Computed values

Crystal, Symmetry, System, Method, Remark, Lowest thermodynamically stable charge state [e]
tetragonal ordered Ge₀.₂₅Si₀.₇₅, P4̄m2, "Sr substitutional on Si, ordered alloy, 2g site coordinated by 2 Si and 2 Ge, mean distance 2.38 Å", r2SCAN with HSE06 band edges, a charge may not be stable; a further charge may be stable; this method missed its lab check, -2
2H-MoS2, P63/mmc, Re on Mo's site, r2SCAN+rVV10 with HSE06 band edges, a charge may not be stable, -1
4H-SiC, -, "Ta substitutional on Si, Wyckoff 2a site, 4-fold coordinated by C, mean neighbour distance 1.88 Å", hybrid DFT (HSE06), a lower state may be missing; a charge may not be stable; a further charge may be stable, -1
β-Si₃N₄, -, Pd substitutional on Si, r2SCAN with HSE06 band edges, -, -4
ceria (CeO₂), -, P substitutional on O, r2SCAN with HSE06 band edges, a further charge may be stable; this method missed its lab check, -1
α-Al2O3, R-3c, B on Al's site, hybrid DFT (HSE06), a further charge may be stable, -2
trigonal Te, P3₁21, substitutional Br, r2SCAN+rVV10 with HSE06 band edges, a charge may not be stable; this method missed its lab check, -1
AlSb, F-43m, Fe on Al's site, r2SCAN+rVV10 with HSE06 band edges, a charge may not be stable; this method missed its lab check, -2